Calculated properties

compound	system	functional	remark	result
thermal ALD of Al3Ta on Al-terminated Al3Ta(110) from Ta((CH3)3CN)(N(CH3)2)3, then AlH3(N(CH3)3)	doses: 10 Pa for 2 s then 100 Pa for 10 s, with 5 s purges	a mean-field microkinetic model on rev-vdW-DF2 (worse than guessing on published processes)	this model missed its lab check; growth from the precursor alone may be false; the model has no sink for the precursor's carbon, so any that stays limits growth; some by-products' volatility is assumed; saturation is unsure, as dense layers rebuild the surface; no growth of Al3Ta, with solid AlN favoured; that may be false, as this functional puts deposition too far uphill; the co-reactant alone keeps depositing its own metal; not yet steady	net Al growth per cycle (100 °C) 0.65 atoms/nm²; net Ta growth per cycle (100 °C) 0.00 atoms/nm²
thermal ALD of RuAl on Al-terminated RuAl(100) from RuCl4, then Al(CH3)3	doses: 10 Pa for 2 s then 100 Pa for 10 s, with 5 s purges	a mean-field microkinetic model on optB88-vdW//rev-vdW-DF2 (worse than guessing on published processes)	this model missed its lab check; growth from the precursor alone may be false; saturation is unsure, as dense layers rebuild the surface; self-limited growth, off the film's composition	net Al growth per cycle (200 °C) 0.00 atoms/nm²; net Ru growth per cycle (200 °C) 3.5 atoms/nm²
thermal ALD of CuAl2 on Al-terminated θ-CuAl2(001) from [CuCl]3, then Al(CH3)2Cl, then H2	doses: 10 Pa for 2 s then 100 Pa for 10 s then 100 Pa for 10 s, with 5 s purges	a mean-field microkinetic model on rev-vdW-DF2 (worse than guessing on published processes)	this model missed its lab check; growth from the precursor alone may be false; saturation is unsure, as dense layers rebuild the surface; self-limited growth, off the film's composition	net Al growth per cycle (100 °C) 0.00 atoms/nm²; net Cu growth per cycle (100 °C) 0.47 atoms/nm²
thermally activated ALD of TiAl on (110)-oriented, aluminum-terminated gamma-phase TiAl with consecutive Ti(CH₃CH(CH₃)O)4, Al(CH₃)₃ and H₂ doses in each cycle	doses: 10 Pa for 2 s then 100 Pa for 10 s then 100 Pa for 10 s, with 5 s purges	a mean-field microkinetic model on RPBE//rev-vdW-DF2 (worse than guessing on published processes)	this model missed its lab check; the model has no sink for the precursor's carbon, so any that stays limits growth; saturation is unsure, as dense layers rebuild the surface; no growth of TiAl, with solid TiC favoured; that may be false, as this functional puts deposition too far uphill	net Al growth per cycle (100 °C) 0.00 atoms/nm²; net Ti growth per cycle (100 °C) 0.00 atoms/nm²
thermal ALD of Al3Ti on Al-terminated Al3Ti(110) from TiCpCl3, then Al(CH3)3, then H2	doses: 10 Pa for 2 s then 100 Pa for 10 s then 100 Pa for 10 s, with 5 s purges	a mean-field microkinetic model on r2SCAN+rVV10//rev-vdW-DF2 (worse than guessing on published processes)	this model missed its lab check; the model has no sink for the precursor's carbon, so any that stays limits growth; the cycles deposit an excess of the co-reactant's metal, with solid C favoured; the co-reactant alone keeps depositing its own metal	net Al growth per cycle (400 °C) 54 atoms/nm²; net Ti growth per cycle (400 °C) 0.037 atoms/nm²
thermal ABC-type ALD of Al₃Sc (A = ScBr₃, B = AlI₃, C = H₂) on Al/Sc-terminated Al₃Sc(111)	doses: 10 Pa for 2 s then 100 Pa for 10 s then 100 Pa for 10 s, with 5 s purges	a mean-field microkinetic model on r2SCAN+rVV10//rev-vdW-DF2 (worse than guessing on published processes)	this model missed its lab check; no growth of Al3Sc; that may be false, as this functional puts deposition too far uphill; the outcome rests on a by-product's vapour pressure, which is very unsure	net Al growth per cycle (300 °C) 0.00 atoms/nm²; net Sc growth per cycle (300 °C) 0.00 atoms/nm²
thermal ALD of IrAl on Al/Ir-terminated IrAl(110) from IrCp(CO)2, then Al(CH3)3, then H2	doses: 10 Pa for 2 s then 100 Pa for 10 s then 100 Pa for 10 s, with 5 s purges	a mean-field microkinetic model on rev-vdW-DF2 (worse than guessing on published processes)	this model missed its lab check; the model has no sink for the precursor's carbon, so any that stays limits growth; self-limited growth, with solid C favoured	net Al growth per cycle (300 °C) 4.4 atoms/nm²; net Ir growth per cycle (300 °C) 4.1 atoms/nm²; net Al growth per cycle (400 °C) 8.1 atoms/nm²; net Ir growth per cycle (400 °C) 6.1 atoms/nm²
thermal ALD of CoAl on Al/Co-terminated CoAl(110) from Co(EtCp)2, then Al(N(CH3)2)3, then H2	doses: 10 Pa for 2 s then 100 Pa for 10 s then 100 Pa for 10 s, with 5 s purges	a mean-field microkinetic model on RPBE//rev-vdW-DF2 (worse than guessing on published processes)	this model missed its lab check; the model has no sink for the precursor's carbon, so any that stays limits growth; no growth of CoAl, with solid AlN favoured; that may be false, as this functional puts deposition too far uphill	net Al growth per cycle (100 °C) 0.00 atoms/nm²; net Co growth per cycle (100 °C) 0.00 atoms/nm²; net Al growth per cycle (200 °C) 0.00 atoms/nm²; net Co growth per cycle (200 °C) 0.00 atoms/nm²; net Al growth per cycle (300 °C) 0.00 atoms/nm²; net Co growth per cycle (300 °C) 0.00 atoms/nm²
thermal ALD of RhAl on Al/Rh-terminated RhAl(110) from RhCp(CO)2, then Al(CH3)3	doses: 10 Pa for 2 s then 100 Pa for 10 s, with 5 s purges	a mean-field microkinetic model on r2SCAN+rVV10//rev-vdW-DF2 (worse than guessing on published processes)	this model missed its lab check; the model has no sink for the precursor's carbon, so any that stays limits growth; no growth of RhAl, with solid C favoured; that may be false, as this functional puts deposition too far uphill; the co-reactant alone keeps depositing its own metal; not yet steady	net Al growth per cycle (400 °C) 0.056 atoms/nm²; net Rh growth per cycle (400 °C) 0.00 atoms/nm²
thermal ALD of NiAl with Ni(1,4-diisopropyl-1,4-diazabutadiene)2, Al(CH₃)₂Cl and H₂ dosed in that order onto the (110) face of NiAl terminated by both aluminum and nickel	doses: 10 Pa for 2 s then 100 Pa for 10 s then 100 Pa for 10 s, with 5 s purges, iPr-dad: 1,4-diisopropyl-1,4-diazabutadiene	a mean-field microkinetic model on optB88-vdW//rev-vdW-DF2 (worse than guessing on published processes)	this model missed its lab check; the model has no sink for the precursor's carbon, so any that stays limits growth; no growth of NiAl, with solid AlN favoured; that may be false, as this functional puts deposition too far uphill; not yet steady	net Al growth per cycle (100 °C) 0.00 atoms/nm²; net Ni growth per cycle (100 °C) 0.085 atoms/nm²; net Al growth per cycle (200 °C) 0.0061 atoms/nm²; net Ni growth per cycle (200 °C) 0.00 atoms/nm²; net Al growth per cycle (300 °C) 0.022 atoms/nm²; net Ni growth per cycle (300 °C) 0.010 atoms/nm²